We ran GW (G0W0@r2SCAN) on Mn substituting for Zn (site 1 of 2) in Mg2CdZn2O5 [Imm2] (1 in 10) and found that its calculated widest gap near the Fermi level is 1.238 eV and its calculated gap between filled and empty levels is 1.238 eV.
When a (11-20)-oriented RuRh2Co surface [R-3m] (5.3 Å film) is calculated with GGA-PBEsol, the surface energy is 2.9 J/m².
We ran GGA-PBEsol on a (100)-oriented Li2BaAs2 surface [I4/mmm] (9.0 Å film) and found that its electron affinity is 2.6 eV.
We ran r²SCAN on the (001) surface of Au8Zn2Sn [C2/m] (12.8 Å film) and found that its calculated band gap is 0.0 eV.
When the point defect Vac_Hf[0] (site 1 of 2) in Hf4VC5 [R-3m] (30-atom cell) is calculated with MS-PBEl, the density of states within about 0.4 eV of the Fermi level is 0.391 states/eV per atom.
When Ti4Pt4Ge3Si [Cm] is calculated with HSE06, the calculated widest gap near the Fermi level is 1.656 eV and the calculated gap between filled and empty levels is 1.656 eV.
We ran GGA-PBEsol on MgZrRh [P4/nmm] and found that its formation energy is -0.5 eV per atom.
When the point defect Br_Te (site 2 of 2) in NbWSe3Te [P3m1] (1 in 6) is calculated with OFR2, the density of states within about 0.4 eV of the Fermi level is 0.456 states/eV per atom.
We ran HSE06 on a (110)-oriented LaYAgAl surface [F-43m] (10.4 Å film) (remark: doubtful: it includes the strain energy of another functional's geometry) and found that its surface energy is 1.0 J/m².
We ran r²SCAN on the point defect Ti_W[0] in TiNbWN3 [P3m1] (24-atom cell) and found that its density of states within about 0.4 eV of the Fermi level is 0.318 states/eV per atom.
We ran HSE06 on a (0001)-oriented Ba3MnN3 surface [P63/m] (10.9 Å film) (remark: doubtful: it includes the strain energy of another functional's geometry) and found that its surface energy is 0.4 J/m².
We ran HSE06 on Br substituting for O in IrO2 [Pa-3] (1 in 16) (remark: doubtful: it includes the strain energy of another functional's geometry) and found that its substitution energy is 4.6 eV.